Simulation summary

Compound & System & Method & Remark & Gibbs energy rise at 25 °C (between the two points that set ωB97M-V's barrier) [kJ/mol] \\
\hline
water-induced splitting of the Si–N linkage of Si(NH$_{2}$)$_{3}$-NH$_{2}$ (a molecular model of silicon nitride) in aqueous media & associative reaction in pure water with 4 more waters included explicitly & B3LYP-D4/C-PCM & this method missed its lab check; ωB97M-V's Si-N barriers are far below those from measured etch rates & 73.1 \\
reaction of HF with Zr(OH)$_{3}$–OZr(OH)$_{3}$ (model compound for ZrO$_{2}$) that cleaves the Zr–O linkage in aqueous solution & no added explicit waters, c(etchant) = 1 mol dm⁻³, path starting with coordination of the new group to the metal & B3LYP-D4/C-PCM & this method missed its lab check; the metal has fewer neighbors than in many solids, so may react far more easily than its film; the metal may hold too few waters; ωB97M-V's barriers on metals are below measured ones; forms with a further bridge, which can be much lower, were left out & 64.1 \\
hydrolytic cleavage of the aluminum–nitrogen bond of the AlN model compound Al(OH)F(H$_{2}$O)-NHAl(OH)$_{2}$(H$_{2}$O) by H$_{3}$O⁺ in aqueous acid & 3 additional explicit water molecules, 1 M etchant, hydrolysis & B3LYP-D4/C-PCM & this method missed its lab check; the metal has fewer neighbors than in many solids, so may react far more easily than its film; the metal may hold too few waters; ωB97M-V's barriers on metals are below measured ones; forms with a further bridge, which can be much lower, were left out & 67.8 \\
reaction of HF with Ge(SiH$_{3}$)(OH)$_{2}$–SiH$_{3}$ (model compound for SiGe) that cleaves the Ge–Si linkage in aqueous solution & 6 additional explicit H₂O, etchant at 1 mol L⁻¹, associative reaction path & B3LYP-D4/C-PCM & this method missed its lab check; ωB97M-V's barriers for Ge and SiGe are far above those from measured etch rates & 152.6 \\
the aqueous cleavage of the Ta-O bond of TaO(OH)2-OTaO(OH)2 (a cluster model of Ta2O5) by oxalic acid & 3 further explicit waters, etchant at 1 mol/L, a path on which the metal first binds the new group & B3LYP-D4/C-PCM & this method missed its lab check; the metal has fewer neighbors than in many solids, so may react far more easily than its film; the metal may hold too few waters; ωB97M-V's barriers on metals are below measured ones; forms with a further bridge, which can be much lower, were left out & 63.8 \\
the aqueous oxidation of the Si-H bond of Si(SiH3)3-H (a cluster model of silicon) by H2O2 & 1 further explicit water, etchant at 1 mol/L, multistep oxidation & B3LYP-D4/C-PCM & this method missed its lab check & 155.5 \\